Q: What does r2SCAN give for monoclinic F8Pu2Rb (space group C2/m, No. 12)?
A: The nearest-neighbour Pu–F distance is 2.30 angstrom and the nearest-neighbour Rb–F distance is 2.86 angstrom.

Q: What does r2SCAN+rVV10 give for Tl3Pm2TmSe6 (space group C2/m)?
A: The nearest-neighbour Tm–Se distance is 2.83 angstrom, the nearest-neighbour Pm–Se distance is 2.93 angstrom and the nearest-neighbour Tl–Se distance is 3.27 angstrom.